DFT results

r²SCAN predicts that MgZnS2 (space group I-42d) has an ε∞ (isotropic average) of 4.507, a long-wavelength index of refraction (isotropic average) of 2.123 and a birefringence (ne − no) of 0.015.